First-principles data

Task: estimate the rev-vdW-DF2 result for the reaction of adsorbed cyclo[C(C(C)(CH3))CHCHC(CH)CHCH] with adsorbed O to adsorbed cyclo[C(C(C)(CH3))CHCHC(C)CHCH] and OH on Ru(10-11).
Answer: C-H distance in the transition state (breaking bond) 1.38 Å, H-O distance in the transition state (forming bond) 1.20 Å, magnitude of the transition state's imaginary frequency (rigid slab) 1329 cm-1, net Bader charge on the adsorbate in the transition state -1.82 e and zero-point correction to the forward barrier -0.13 eV

Task: estimate the rev-vdW-DF2 result for cyclo[CCHCH(O)CHCH](ads) + O(ads) → cyclo[CCCH(O)CHCH](ads) + OH(ads) on Mo(321).
Answer: C-H distance in the transition state (breaking bond) 1.48 Å, H-O distance in the transition state (forming bond) 1.28 Å, magnitude of the transition state's imaginary frequency (rigid slab) 1546 cm-1, net Bader charge on the adsorbate in the transition state -2.90 e and zero-point correction to the forward barrier -0.14 eV

Task: estimate the rev-vdW-DF2 result for the reaction HCOO* → CO2* + H* on Ir(211) (remark: a much lower path may exist).
Answer: C-H distance in the transition state (breaking bond) 1.33 Å, magnitude of the transition state's imaginary frequency (rigid slab) 52 cm-1, net Bader charge on the adsorbate in the transition state -0.40 e and zero-point correction to the forward barrier -0.13 eV

Task: estimate the rev-vdW-DF2 result for the surface reaction CH2C(O)CCHCHC* + O* ⟶ CHC(O)CCHCHC* + OH* on the Rh(211) slab.
Answer: C-H distance in the transition state (breaking bond) 1.43 Å, H-O distance in the transition state (forming bond) 1.24 Å, magnitude of the transition state's imaginary frequency (rigid slab) 1574 cm-1, net Bader charge on the adsorbate in the transition state -1.54 e and zero-point correction to the forward barrier -0.17 eV

Task: estimate the rev-vdW-DF2 result for the decomposition of surface-bound CH3CHCH2 to surface-bound CH3CCH2 and hydrogen adatom on Cu(111).
Answer: C-H distance in the transition state (breaking bond) 1.77 Å, magnitude of the transition state's imaginary frequency (rigid slab) 750 cm-1, net Bader charge on the adsorbate in the transition state -0.26 e and zero-point correction to the forward barrier -0.20 eV

Task: estimate the rev-vdW-DF2 result for the reaction (EtCp)* → cyclo[C(CHCH3)CHCHCHCH]* + H* on Si-terminated CoSi2(111) (remark: the barrier may be too low, as DFT didn't follow the whole path).
Answer: C-H distance in the transition state (breaking bond) 1.79 Å, magnitude of the transition state's imaginary frequency (rigid slab) 312 cm-1, net Bader charge on the adsorbate in the transition state -1.43 e and zero-point correction to the forward barrier -0.18 eV